First-principles data

CH2CN* → CHCN* + H* on the Si-terminated CoSi2(111) surface by rev-vdW-DF2 (remark: not checked against measurements) -> reaction energy at infinite separation of the adsorbed species 0.15 eV
the gas-phase ion-pair formation e⁻ + Ni(PH3) → Ni⁻ + PH3⁺ + e⁻ by PBE0-D3(BJ)//ωB97X-D3(BJ) (remark: not checked against measurements; the double hybrid and the other functionals disagree) -> thermodynamic energy threshold E_thr at 0 K 9.43 eV
InGaZnO4 (amorphous, low density, 5.24 g/cm³), Zn atom (neighbours O at 1.85, 1.86 and 1.90 Å; nearest metal Ga at 3.10 Å; 2.3 Å from the defect) at an O vacancy (charge +2; the missing O was bonded to 2 Ga and 1 Zn; nearest metals Zn at 2.3 Å, Ga at 2.5 Å, Ga at 2.7 Å, In at 3.3 Å and Ga at 3.8 Å) by LAK on r2SCAN geometries (remark: such values missed their lab check; a learned potential made the glass; includes a lasting rearrangement of the glass) -> ⁶⁷Zn quadrupole coupling C_Q (eQV_zz/h) 57.8 MHz, EFG asymmetry parameter η 0.16
HCHO adsorbed on Si-terminated NbSi2(10-12) by detailed balance with unit sticking on RPBE//rev-vdW-DF2 (remark: the same calculation in rev-vdW-DF2 missed its lab check on binding energies; the surface itself rearranges) -> log₁₀ of the desorption rate coefficient in s⁻¹ at 200 °C 6.8, log₁₀ of the desorption rate coefficient in s⁻¹ at 300 °C 8.7, log₁₀ of the desorption rate coefficient in s⁻¹ at 400 °C 9.9
FeB-type HfSi (Pnma) by PBEsol (remark: not checked against measurements) -> (ħω_p,a)² 8.44 eV², square of the intraband plasma energy along the b axis 8.95 eV², (ħω_p,c)² 8.54 eV²
phosphosilicate glass (P/Si molar ratio 0.125, simulated as Si32P4O74), reaction Si-O + NH3 → Si-NH2 + H-O of one molecule with one Si-O bond, mean over 3 typical bonds by rev-vdW-DF2 on r2SCAN+rVV10 geometries (remark: the same calculation in r2SCAN+rVV10 missed its lab check on reaction energies; the glass is a bond-switching model; at some sites the attacked bond doesn't fully break) -> product-state energy with the free molecule plus empty glass as the zero of energy (negative = more stable) 0.79 eV
HZO (Pc, No. 7), titanium dopant on a hafnium site (Ti(Hf)), polar orthorhombic phase, Hf and Zr in alternate (001) planes, charge -2, spin 1, about C1 symmetry, nucleus: Hf with 7 O at 2.06 to 2.23 Å, 3.46 Å from the atom with the most spin by HSE06 (remark: hardly checked against measurements for such a metal; the isotropic part lacks core polarization) -> ¹⁷⁷Hf isotropic hyperfine parameter a_iso 3.96 MHz, ¹⁷⁷Hf anisotropic hyperfine parameter b (A∥ = a + 2b) -0.15 MHz
decomposition of adsorbed SiH3OC(CH3)(CHC(CH3)(O)) to adsorbed acetylacetonate and adsorbed SiH3 on the silicon-terminated (111) surface of NiSi2, acac: acetylacetonate by harmonic transition-state theory on RPBE//rev-vdW-DF2 (remark: a lower, chelated state may have been missed) -> log10 k_f(200 °C) in s⁻¹ 5.9, log10 k_f(300 °C) in s⁻¹ 7.3, log10 k_f(400 °C) in s⁻¹ 8.2
Ta adatom on free-standing h-BN monolayer containing a four-atom nanopore (one N and its three nearest neighbours) with O in place of its 6 rim atoms by r2SCAN+rVV10 (remark: not checked against measurements) -> cross-layer diffusion barrier starting at the landing site 0.58 eV, barrier to cross the sheet from its most stable binding site 0.72 eV
non-crystalline Ga2O3, O atom (bonded to 3 Ga; 3.24 Å from the defect) at an O vacancy holding one H (charge -1; as H on metal; the missing O was bonded to 3 Ga; nearest metals Ga at 1.7 Å, Ga at 1.9 Å, Ga at 2.2 Å, Ga at 2.7 Å and Ga at 3.2 Å) by r2SCAN (remark: not checked against measurements; a learned potential made the glass; metals trap two of the electrons, and in HSE06 such forms are almost never as stable as charge +1; without the cell's charged background, about 0.2 eV higher per unit of positive charge; with the core hole its sign may differ) -> initial-state O 1s core-level binding energy shift relative to the O average in the defect-free film 0.28 eV, O 1s binding energy shift without final-state effects, relative to the same atom in the absence of the defect 0.15 eV
Cl–Si(100)(2×1) with one Si–Cl bond per dimer atom, O atom (in H2O, which has no bond to the surface; bonded to 2 H; donating an H bond to Cl) of reacted H2O2 (split into H2O (with no bond to the surface) and O (on Si)), coverage 0.85 per nm² by HSE06 ΔSCF on r2SCAN+rVV10 geometries (remark: not checked against measurements; other products may be lower) -> O 1s core-level shift with respect to O bound to H and another O in gaseous H2O2 -2.80 eV
aluminum oxide (R-3c, No. 167), corundum-type structure, in tension along [10-1-1], other stresses relaxed by r2SCAN -> E_strain at tensile strain ε = 11.2% 83.0 meV per atom, E_strain at tensile strain ε = 12.5% 95.5 meV per atom
regular silicon-silicon bond with extra hydrogen close to the interface between SiO2 and Si(001) (model 2), 1.9 Å into the Si from interface 1 by r2SCAN (remark: one site in one model; not checked against measurements) -> binding energy ΔE_b at E_F − E_V(Si) = 0 (reference: H interstitial 7.0 Å into the Si, positive for a bound state) 0.69 eV, binding energy relative to interstitial H at a depth of 7.0 Å in the Si (positive if bound) with the Fermi level at Si midgap 0.69 eV, binding energy E_B in the n-type limit (E_F at the Si CBM, reference: H interstitial 7.0 Å into the Si, positive means bound) 0.73 eV
one As atom filling a single Ta vacancy 4.2 Å beneath the Si-terminated (10-12) facet of TaSi2 by BEEF-vdW on rescaled rev-vdW-DF2 geometries (remark: the same calculation in rev-vdW-DF2 missed its lab check on pure metals; metastable, as a structure with a displaced host atom lies lower) -> substitution energy of As for Ta (As referenced to gas-phase AsH3 minus 3/2 H2, Ta to solid Ta) 3.71 eV
alpha-quartz SiO2 (P3221), interstitial S, in the lowest form on its migration path by r2SCAN (remark: a rival form or path lies close; not checked against measurements) -> P_min (q = 0), lowest principal value of the elastic dipole tensor P_ij (P > 0 for expansion) 2.8 eV, intermediate principal elastic dipole component, charge 0 (sign convention: positive = expansive) 5.4 eV, largest principal value of the elastic dipole tensor in charge state 0 (positive for lattice expansion) 19.8 eV
antipolar orthorhombic (Pbca) Hf0.5Zr0.5O2 with Ti on 6.25% of the cation sites, clamped to the polar phase's (111) plane at +3% biaxial strain, in its own lowest orientation, one quasi-random Hf15Zr15Ti2O64 cell by r2SCAN+rVV10 -> CN_eff(O) 3.4, mean bond length at O sites 2.149 Å
fluorine-doped silicate glass (SiOF) with 7 at% F (Si36F8O68 supercell), one Ne atom, at one cell's lowest site, centred 3.12 Å from the nearest atom of the undisturbed glass, closest contact Ne to F 3.14 Å, at rest by r2SCAN+rVV10 (remark: the glass is a bond-switching model) -> highest harmonic frequency of the guest (host atoms fixed) 60 1/cm, 2nd highest harmonic eigenfrequency of the guest with the glass immobilised 50 1/cm, harmonic wavenumber ν̃ of the 3rd highest guest mode in a rigid glass matrix 30 1/cm
a-In–Ga–Zn–O with cation ratio In:Ga:Zn = 10:1:1, O atom (bonded to 3 In; 3.99 Å from the defect) at interstitial H (charge -1; as a hydroxyl; nearest metals In at 2.5 Å, In at 2.6 Å, In at 2.8 Å, In at 2.8 Å and Zn at 3.4 Å) by r2SCAN (remark: such values missed their lab check; a learned potential made the glass; it may ionize in a larger cell; metals trap two of the electrons, and in HSE06 such forms are almost never as stable as charge +1) -> ¹⁷O quadrupolar coupling constant C_Q 3.60 MHz, EFG asymmetry parameter η 0.25
4H-silicon carbide, aluminum dopant on a carbon site (Al(C)), on the 2b site with 4 Si neighbours at a mean 1.88 Å by G₀W₀@r2SCAN + r2SCAN relaxation energies (remark: a charge may not be stable; an unsure finite-size correction; the host's gap may be too narrow; not converged with the cell's size; not checked against measurements) -> (+5/+4) thermodynamic transition level above the valence band edge 0.12 eV
TiSi2(001) (Strukturbericht C54, clean surface), O atom (bonded to H and C, and to Ti of the surface) of intact adsorbed CF3COOH, coverage 0.64 per nm² by PBEsol ΔSCF on r2SCAN+rVV10 geometries (remark: not checked against measurements; the thin slab distorts; the surface is metastable, as it has a lower form) -> O 1s CLS with the bare substrate's work function added, vs. gaseous CF3COOH (O site bonded to H and C) -3.28 eV
carbon-depositing step CH2C* → CH2* + C* on the (0001) face of cobalt by RPBE//rev-vdW-DF2 (remark: not checked against measurements) -> reaction energy at infinite separation of the adsorbed species 0.95 eV
Σ97 (940)[001] symmetric tilt grain boundary in fcc Cu by PBEsol (remark: the same calculation in r2SCAN missed its lab check) -> σ_GB (grain boundary energy) 1.113 J/m²
reaction Ru(C6H6)(chd)* → Ru(cyclo[CH2CHCHCHCHCH])(C6H6)* + H* on Ru(0001) precovered with 1.3 chd per nm², 1.59 nm² cell, chd: 1,3-cyclohexadiene by r2SCAN+rVV10//rev-vdW-DF2 (remark: the same calculation in rev-vdW-DF2 missed its lab check on clean surfaces' barriers; the search may have missed a lower arrangement of the layer) -> activation barrier relative to the adsorbed reactant 1.07 eV, transition-state destabilisation relative to the clean surface, both energies referenced to the gas (positive = less stable) 0.35 eV
a Si dangling bond (backed by two Si and one Ge) near the interface of HfO2/SiO2 on Si0.75Ge0.25(001) strained to Si, 0.4 Å into the Si0.75Ge0.25 from interface 1, the upper (001) face of Si0.75Ge0.25 against SiO2, total charge 0, reaction: Si• + H2O → Si-OH + H by r2SCAN + harmonic transition-state theory (remark: one path at one site in one model; the released atom ends up bonded, not free; an end point may not be fully relaxed; the start differs between HSE06 and r2SCAN; only H's modes are counted; no tunnelling; not checked against measurements) -> ratio of forward rate constants for H and D, k_f(H)/k_f(D), at 125 °C 7.7, ratio of forward rate constants for H and D, k_f(H)/k_f(D), at 400 °C 3.3